DFT results

r²SCAN+rVV10 run on HfCp2Me2 adsorbed on amorphous Si3N4 with 4.3 NH2 and 4.3 NH per nm², not dissociated, surface concentration 0.86E14 cm-2 (remark: one small patch, and a learned potential made the glass; the surface is metastable, as it has a lower form) finished: shortest nonbonded C···H distance between adsorbate C and surface H = 2.34 angstrom, largest Δd(Hf-C) on adsorption = -0.018 angstrom
scalar-relativistic Hartree-Fock run on isolated system of one neutral cobalt atom and one neutral niobium atom, lowest electronic state found, head-on collision, vs. center-of-mass energy (remark: not checked against measurements) finished: minimum approach distance at an energy of 3 eV = 1.970 angstrom, minimum approach distance at an energy of 10 eV = 1.599 angstrom, minimum approach distance at an energy of 30 eV = 1.270 angstrom, minimum approach distance at an energy of 100 eV = 1.009 angstrom, minimum approach distance at an energy of 300 eV = 0.798 angstrom, minimum approach distance at an energy of 1000 eV = 0.599 angstrom
transition-state theory on r²SCAN+rVV10 run on bare (110) face of tungsten, reaction [C2H5O]* + Hf(NEtMe)4 → NEtMe* + [C2H5O]Hf(NEtMe)3 (Hf(NEtMe)4 = tetrakis(ethylmethylamido)hafnium) at a full inhibitor layer of ethanol (bound by EtOH → C2H5O* + ½ H2; 6.7 per nm²), cell footprint 1.48 nm², gas pressure set to 10 Pa (remark: not checked against measurements; a structure isn't fully relaxed; an inhibitor lifts off the surface, over an unknown barrier; from a constrained structure, not a true saddle; with estimated vibrations) finished: log10 of the pre-exponential factor for the reaction from the adsorbed state in s⁻¹ at 250 °C = 9.4, log10 of the rate constant from the adsorbed state in s⁻¹ at 250 °C = -35.8
ωB97X-D3(BJ) run on gas-phase reaction MoO2Br2 + Si(CH3)(OSiH3)3 → MoO(OSi(OSiH3)3)(CH3)Br2, second reactant: a molecular model of a methyl; surface modeled: a low-k organosilicate finished: entropy change of the reaction at 298 K and 1 bar = -195.4 J/(mol K), zero-point vibrational energy contribution to the heat of reaction = 5.9 kJ mol⁻¹
DD-RSH-CAM run on zinc blende BN, P_{N} finished: maximum stable charge state = 1 e, lowest thermodynamically stable charge state = 0.00 e
RPBE//rev-vdW-DF2 run on CH2CCHC_ads on ruthenium (10-15) (remark: the same calculation in rev-vdW-DF2 missed its lab check) finished: reaction energy of formation from gaseous CH4 and gaseous H2 = 4.43 eV
optB88-vdW on rev-vdW-DF2 geometries run on Si(111), with one H on each top Si atom, ordered monolayer of the alkyne C8H6 (Si-H* + R-C≡CH → Si-CH=CHR*, R = phenyl) (remark: not checked against measurements; a small difference, which magnifies errors) finished: grafting energy per additional molecule between grafting densities of 3.13 and 3.91 nm⁻² (negative = favourable) = -3.1 eV, grafting energy per additional molecule between grafting densities of 3.91 and 5.21 nm⁻² (negative = favourable) = -2.0 eV
r²SCAN+rVV10 run on hydroxylated (101) surface of α-cristobalite SiO2 with 4.9 single silanol groups nm⁻², etch step (*O)3Si(OH) + HCl(g) + H2O(g) → (*O)3SiCl + H2O(g) + H2O(g) (HCl replacing OH, with H2O as the proton's relay), cell area 1.63 nm² (remark: this method missed its lab check on barriers; a higher saddle may lie on the way; the saddle covers only a later part of the step) finished: activation barrier relative to the adsorbed state = 1.40 eV, TS energy relative to separated reactants = 0.00 eV, Ea,overall (largest rise from any state to a later one, incl. desorption) = 1.60 eV
HSE06 on r²SCAN geometries run on InGaZnO4 in the amorphous phase, O atom (bonded to 1 In and 3 Zn at 1.93 to 2.16 Å), defect-free, melt-quenched sample 5 (remark: such values missed their lab check; a learned potential made the glass) finished: NQCC C_Q for ¹⁷O = 1.69 MHz
LAK ΔSCF on r²SCAN geometries run on amorphous Ga2O3, Ga atom (neighbours O at 1.84, 1.86, 1.89 and 1.90 Å; nearest metal Ga at 3.18 Å), defect-free, quenched sample 3 (remark: not checked against measurements; a learned potential made the glass) finished: Ga 2p XPS binding energy shift vs. the mean over Ga atoms in the defect-free film = 0.03 eV
r²SCAN+rVV10 run on 4-atom molybdenum nucleus on the clean ZrN(100) surface, most stable isomer not lying flat on the surface finished: r_min(Mo-Mo) within the cluster = 2.28 angstrom, nearest-neighbour distance to surface N = 2.09 angstrom, Σq_Bader over the cluster atoms = -0.88 e, μ_spin(cluster), Hirshfeld = 2.6 μB, adhesion energy relative to the free cluster frozen in its supported geometry (positive = bound) = 8.08 eV
HSE06-D3(BJ)//r²SCAN+rVV10 run on amorphous-phase HfO2, θ(F) = 6.7 nm⁻², reaction Hf(C2H5)3* + F* + C2H6(g) → Hf(C2H5)4* + HF(g) at a top Hf atom (originally bonded to 5 F and 1 O), cell area 1.19 nm² (remark: not checked against measurements; a state may be metastable; one patch of a glass that a learned potential made; the surface is metastable, as it has a lower form) finished: reaction energy of the ligand's uptake = 3.19 eV